First-principles data

Task: estimate the r²SCAN-D4/SMD//B3LYP-D4 with no outer waters and a literature proton hydration energy result for [Hf(C6H5O7)(OH)(H2O)3] = [Hf(C6H5O7)(OH)2(H2O)2]⁻ + H⁺ in aqueous solution (ligand, in any protonation state: citrate) (remark: the same calculation in ωB97M-V/SMD missed its lab check; the method's mean absolute error on like measurements is 4.0 log units).
Answer: acid dissociation constant (pKa) at 25 °C 3.4

Q: What does r²SCAN give for tungsten impurity at the CSL Σ9 (221)[1-10] symmetric tilt boundary in fcc rhodium (solute on the Rh site 3.6 Å away from the interface plane, boundary area of 0.87 nm² per solute atom) (remark: this method missed its lab check)?
A: The segregation energy from substitutional solution in bulk rhodium (negative when the solute is bound) is -0.17 eV.

Task: estimate the r²SCAN result for the 12 non-hydroxyl O atoms (those within 4 Å of the defect) at interstitial H (charge +1; as a hydroxyl; nearest metals In at 2.6 Å, Zn at 2.6 Å, In at 2.6 Å, Ga at 2.7 Å and Zn at 2.9 Å) in a-InGaZnO4 cooled at a rate of 3 × 10¹² K/s (remark: not checked against measurements; a learned potential made the glass; includes a lasting rearrangement of the glass; without the cell's charged background, about 0.2 eV higher per unit of positive charge).
Answer: average initial-state O 1s BE shift vs. the same atoms in the defect-free cell -0.06 eV

Q: What does r²SCAN+rVV10 give for a short-circuited capacitor of tetragonal P4mm BaTiO3(001) with Ni-terminated NiAl(001) electrodes (16 cation planes thick, ending in TiO2 below and BaO above, CsCl-type NiAl strained to fit the film, abrupt single-domain model, polarized toward the top interface, reached by spontaneous reversal from the opposite polarity, planes counted from the interface that the polarization points away from) (remark: not checked against measurements)?
A: The mean Bader charge per cation in cation plane 1 is 2.16 e, the mean Bader charge per cation in cation plane 2 is 1.57 e, the mean Bader charge per cation in cation plane 3 is 2.29 e, the mean Bader charge per cation in cation plane 4 is 1.56 e, the mean Bader charge per cation in cation plane 5 is 2.29 e and the mean Bader charge per cation in cation plane 6 is 1.56 e.

Task: estimate the transition-state theory on optB88-vdW//r²SCAN+rVV10 result for the reaction [C6H5O]* + MoCl5 → Cl* + [C6H5O]MoCl4 at a full inhibitor layer of phenol (bound by phenol + OH* → C6H5O* + H2O; 3.6 per nm²), less one molecule per cell, on a-Al2O3 with an OH site density of 7.2 sites/nm² (1.11 nm² supercell, gas pressure 10 Pa) (remark: not checked against measurements; from a constrained structure, not a true saddle; one patch of a glass that a learned potential made; the products lie above the transition state; the slab has a lower form; with estimated vibrations).
Answer: activation energy for reaction out of the adsorbed state from the Arrhenius equation at 400 °C 0.95 eV, decadic logarithm of the rate coefficient in s⁻¹ for reaction out of the adsorbed state at 400 °C 6.1 and log10 of the reaction probability per surface collision at 400 °C -1.2

Task: estimate the DD-PBE0 on r²SCAN geometries result for Ru interstitial in a-HfO2 (charge state q = -1, electron chemical potential at midgap, average over the cells' most stable sites) (remark: not checked against measurements; a learned potential made the glass; the glass settled further in some cells).
Answer: solution energy relative to a free Ru atom -0.83 eV

Q: What does optB88-vdW//r²SCAN+rVV10 give for the reaction Mo(CO)6 → Mo(CO)5* + CO at a full inhibitor layer of trimethoxy(propyl)silane (bound by Si(nPr)(OMe)3 + H* → SiC5H13O2* + CH4O; 2.8 per nm²) on amorphous SiO2 with 4.1 OH per nm² (1.45 nm² cell) (remark: not checked against measurements; from a constrained structure, not a true saddle; one patch of a glass that a learned potential made; the slab has a lower form)?
A: The ΔE‡ relative to the separated reactants is 3.17 eV, the ETS − EIS, with the adsorbed state as initial state (IS) is 3.82 eV and the change in transition-state energy on inhibition, inhibited minus uninhibited, most favourable site on each surface is 3.03 eV.

Q: What does LAK on r²SCAN geometries give for an H atom (of a hydroxyl; nearest O at 1.013 and 1.54 Å; its O has Ga at 1.92 Å (which has 5 O), In at 2.21 Å (4 O), In at 2.65 Å (7 O)) at interstitial H (charge -1; as a hydroxyl; nearest metals Ga at 2.3 Å, In at 2.5 Å, In at 2.7 Å, In at 2.7 Å and In at 2.9 Å) in In-Ga-O in the amorphous phase (In:Ga at. ratio 1:1) (remark: such values missed their lab check, which had only other elements; a learned potential made the glass; metals trap two of the electrons, and in HSE06 such forms are almost never as stable as charge +1)?
A: The nuclear quadrupole coupling constant C_Q of ²H is 0.154 MHz and the quadrupolar asymmetry parameter ηQ is 0.12.

Q: What does r²SCAN+rVV10 give for tin cluster containing 4 atoms, supported on molybdenum(110) (minimum-energy configuration found, non-reacted with the surface) (remark: this method missed its lab check)?
A: The energy gain per atom on clustering of isolated adatoms (positive if clustering is favourable) is 0.13 eV, the reaction energy for cluster(N) → cluster(N−1) + isolated adatom, all adsorbed is 0.16 eV, the E_bind per atom, free-atom reference (positive = stable) is 4.78 eV and the energy required to break up into separate 2- and 2-atom clusters on the surface is 0.11 eV.

Q: What does ωB97M-V//r²SCAN+rVV10 give for the etch step *HfCl2 + HCl(g) → *HfCl2-Cl + H (on 1 O) (HCl splitting its H-Cl bond; once the site has reacted with 2 HCl) on unmodified (001) face of monoclinic-phase HfO2 (lateral cell area of 1.06 nm²) (remark: not checked against measurements; the surface is metastable, as it has a lower form)?
A: The product energy with respect to the separated reactants is -1.14 eV.

Task: estimate the transition-state theory on RPBE//r²SCAN+rVV10 result for the reaction SiH2Cl2(g) → SiH2Cl* + Cl* (dissociative adsorption; SiH2Cl goes to the Ge rest atom and Cl to the Ge adatom) at an adatom and the nearest rest atom (bare Ge and bare Ge) on clean Ge(111)-2×2 with adatoms (1.66 nm² cell) (remark: r2SCAN+rVV10 missed its lab check on barriers).
Answer: decadic logarithm of the rate per available site in 1/s, from the gas phase over the barrier, at 1 Torr and 300 °C -6.9, decadic logarithm of the rate per available site in 1/s, from the gas phase over the barrier, at 1 Torr and 400 °C -5.7 and decadic logarithm of the rate per available site in 1/s, from the gas phase over the barrier, at 1 Torr and 500 °C -4.8

Q: What does harmonic transition-state theory on rev-vdW-DF2 give for hydrogen transfer from adsorbed CH3CH2CH2 to the Si-terminated (10-11) surface of hexagonal MoSi2 to form adsorbed CH3CH2CH (remark: this method missed its lab check on barriers)?
A: The log10 of the forward rate coefficient in s⁻¹ at 200 °C is 5.9, the log10 of the forward rate coefficient in s⁻¹ at 300 °C is 7.1, the log10 of the forward rate coefficient in s⁻¹ at 400 °C is 7.9 and the common logarithm of the rate constant of the back reaction in s⁻¹ per site, at 300 °C and unit coverages is 5.6.

Task: estimate the HSE result for N substituting for C adjacent to a Si-site vacancy in 4H-silicon carbide (ground-state configuration in each charge state) (remark: its two charges lie on unlike sites or axes; not checked against measurements).
Answer: acceptor level (0/1−) above Ev 1.49 eV, pressure coefficient of the energy separation from the VBM up to the (0/-1) level -3 meV/GPa and pressure coefficient of EC − ε(0/-1) 6 meV/GPa

Q: What does r²SCAN+rVV10 give for a surface O atom (bonded to H and Si, and to Al of the adsorbate; donating an H bond to O; level with the adsorbate-free surface's top heavy atom) beside intact adsorbed AlMe2Cl on Si(100)-(2×1) with one OH and one H coadsorbed on each dimer in a non-alternating arrangement along the row (surface coverage 0.85 nm⁻²)?
A: The O-H bond distance is 0.98 Å, the O-Si bond distance is 1.74 Å, the surface–adsorbate O–Al bond length is 1.91 Å and the H···O distance of the donated hydrogen bond is 1.89 Å.

Q: What does ωB97M-V//ωB97X-D3(BJ) give for the gas-phase dissociation AcOtBu → (CH3)3COCO + CH3 (parent molecule: tert-butyl acetate) (remark: not checked against measurements)?
A: The bond dissociation energy (BDE) at 0 K is 3.97 eV.

Q: What does ωB97M-V//r²SCAN+rVV10 give for the etch reaction ZrF4(s) + 2 pyridine(g) → ZrF4(py)2(g) (py = pyridine) of ZrF4 in its bulk form [C2/c] (remark: only r2SCAN+rVV10 has a lab check's verdict)?
A: The energy of the overall reaction per atom removed is 0.46 eV.

Q: What does LAK + Landauer transport give for the Σ51 (551)[1-10] symmetric tilt grain boundary in CsCl-type RuAl (remark: the same calculation in r2SCAN missed its lab check on pure metals' clean boundaries)?
A: The ASR (area-specific resistance) is 0.543 fΩ m², the mean electron reflection probability is 42.6 % and the areal Landauer conductance is 0.7843 ×10¹⁵ S/m².

Q: What does PBEsol on HSE06 geometries give for N on O's site next to a vacancy of O in rutile SnO2 [P42/mnm] (charge +2, spin 1/2, about C2v symmetry, nucleus: O with 3 Sn at 2.06 to 2.08 Å, 2.99 Å from the atom with the most spin, mean of 4 alike)?
A: The ¹⁷O isotropic hyperfine coupling constant is -0.06 MHz, the anisotropic ¹⁷O hyperfine coupling constant b (A∥ = a + 2b) is -2.44 MHz, the ¹⁷O quadrupolar coupling constant CQ is 6.11 MHz and the net spin within the atom's Voronoi cell is 0.012 electrons.

Q: What does PBEsol + Boltzmann transport with a constant mean free path give for La2PI2 [P-3m1, no. 164] (r2SCAN-optimized geometry) (remark: the same calculation in r2SCAN missed its lab check; without dispersion, so weakly bound layers or chains may lie too far apart; so anisotropic that a polycrystal's value can lie far from the mean; numerically unsure, as it hardly conducts in one direction)?
A: The Hall carrier concentration nH at 295 K (from the magnitude of the mean RH) is 0.942 ×10²² cm⁻³.

Q: What does optB88-vdW//r²SCAN+rVV10 give for the reaction Ta(NtBu)(NMe2)3 → C10H26N4Ta* + H* (by C-H scission; Ta(NtBu)(NMe2)3 = (tert-butylimido)tris(dimethylamido)tantalum) at a full inhibitor layer of butanethiol (bound by BuSH → C4H9* + S* + ½ H2; 2.7 per nm²), less one molecule per cell, on pristine W(110) (lateral cell area: 1.48 nm²) (remark: not checked against measurements; an unconfirmed saddle; the inhibitors move aside, over an unknown barrier)?
A: The ΔE‡ relative to the separated reactants is -0.13 eV, the ETS − EIS, with the adsorbed state as initial state (IS) is 0.87 eV and the change in transition-state energy on inhibition, inhibited minus uninhibited, most favourable site on each surface is 3.13 eV.

Q: What does rev-vdW-DF2 give for gaseous Al(C12H22N3)(Me)2 (C12H22N3 has SMILES CN(C)Cc1ccc(CNC(C)(C)C)[n-]1) (from the crystal with space group P21/c, 4 formula units per primitive cell)?
A: The electric dipole moment is 1.62 D, the mean distance between bonded aluminum and nitrogen atoms is 2.129 Å and the mean distance between bonded aluminum and carbon atoms is 1.989 Å.

Task: estimate the LAK on r²SCAN geometries result for an O atom (bonded to 4 In; 2.73 Å from the defect) at an O vacancy holding two H (charge +2; as one H on metal and a hydroxyl; the missing O was bonded to 2 In and 2 Zn; nearest metals Zn at 2.0 Å, In at 2.1 Å, In at 2.6 Å, Zn at 3.0 Å and Zn at 3.0 Å) in In-Zn-O in the amorphous phase (In:Zn at. ratio 1:2) (remark: such values missed their lab check; a learned potential made the glass).
Answer: electric quadrupole coupling constant C_Q of the O-17 nucleus 4.09 MHz

Q: What does r²SCAN+rVV10 give for the reaction ZnBr2* → Zn vacancy + ZnBr2(g) at a top Zn atom (originally bonded to 4 F and 1 O) on fluorinated wurtzite ZnO (10-10) surface with an F coverage of 11.9 nm⁻² (lateral cell area of 1.34 nm²) (remark: not checked against measurements; a state may be metastable; the surface is metastable, as it has a lower form)?
A: The E_des of the etch product is 2.41 eV.

Task: estimate the r²SCAN-D4//ωB97X-D3(BJ) result for the gas-phase dissociative electron attachment e⁻ + RuCpEt(CO) → RuCpEt⁻ + CO (remark: not checked against measurements).
Answer: thermochemical threshold at 0 K 2.08 eV

Task: estimate the r²SCAN result for Os substituting for Si in β-silicon nitride (spin-polarized, total moment 1 μB at charge state -5 and 0 μB at charge state -6) (remark: an unsure charge correction; such energies were too low in their lab check).
Answer: vertical photoionization energy for electron emission from charge state -6 0.82 eV and Eem for hole capture at q = -6 (vertical, if radiative) 4.17 eV

Task: estimate the PBEsol on r²SCAN+rVV10 geometries result for anatase TiO2 with 1 Ga for Ti and 1 interstitial Li in 8 formula units (lowest arrangement found, stress-free, space group P222, the ideal anatase cell's axes a ≤ b) (remark: this method missed its lab check).
Answer: electronic contribution to the permittivity along a 6.46, ε^∞_bb 6.46 and optical-frequency dielectric constant for E ∥ c 5.89

Q: What does rev-vdW-DF2 on r²SCAN+rVV10 geometries give for single Ru atom on freestanding pristine monolayer 1T-TiS2 (remark: not checked against measurements; assumes that the spin changes freely)?
A: The through-sheet diffusion barrier from where the atom lands is 1.26 eV and the barrier to cross the sheet from its most stable binding site is 1.60 eV.

Task: estimate the HSE06 + Boltzmann transport with a constant mean free path result for YCuIn [P-62m] (r2SCAN structure) (remark: the same calculation in r2SCAN missed its lab check; so anisotropic that a polycrystal's value can lie far from the mean).
Answer: Hall carrier concentration nH at 295 K (from the magnitude of the mean RH) 0.969 ×10²² cm⁻³ and Hall mobility per nm of mean free path at 295 K 3.36 cm²/Vs

Q: What does r²SCAN with a full core hole give for an O atom (neighbours Ga at 1.87 Å (which has 4 O), Zn at 1.99 Å (4 O), In at 2.14 Å (6 O), In at 2.54 Å (6 O)) in amorphous phase of In-Ga-Zn-O with 3:1:1 cation stoichiometry (quenched sample no. 3, free of defects, convolved with a 1 eV broadening function, energies calibrated on the observed peak of ZnO) (remark: not checked against measurements; a learned potential made the glass)?
A: The O K-edge XANES peak height (absolute cross section, peak 1 of 3) is 1.08 Mb, the X-ray absorption cross-section σ at the 2nd of 3 O K-edge peaks is 0.85 Mb and the O K-edge absorption cross section at the 3rd of 3 peaks is 0.54 Mb.

Q: What does harmonic transition-state theory on optB88-vdW//rev-vdW-DF2 give for the reaction AlClI* → AlI* + Cl* on Al/Co-terminated CoAl(110) (remark: the same calculation in rev-vdW-DF2 missed its lab check on barriers; a bond is so stretched that an adsorbate may be little more than its pieces; the barrier may be far too high, as the path may not begin at the reactant's lowest pose)?
A: The log10 of the forward rate coefficient in s⁻¹ at 200 °C is 2.5, the log10 of the forward rate coefficient in s⁻¹ at 300 °C is 4.2 and the log10 of the forward rate coefficient in s⁻¹ at 400 °C is 5.5.

Q: What does r²SCAN+rVV10 give for Rh adatom at a close-packed Ir(100) step?
A: The closest Ir contact distance at the base of the step is 2.55 Å, the atoms-in-molecules (Bader) charge at the step foot is 0.10 e and the size of the Hirshfeld local spin moment at the step foot is 0.00 μB.

Task: estimate the r²SCAN on HSE06 geometries result for Ca substituting for In in bixbyite indium sesquioxide (charge +1, spin 1, on the In site with 6 O at a mean 2.18 Å, about Ci symmetry, nucleus: O with 2 In at 2.15 to 2.23 Å and 1 Ca at 2.37 Å, with the most spin, mean of 2 alike) (remark: a lower, rearranged state exists).
Answer: ¹⁷O quadrupolar coupling constant CQ -10.9 MHz and net spin within the atom's Voronoi cell 0.630 electrons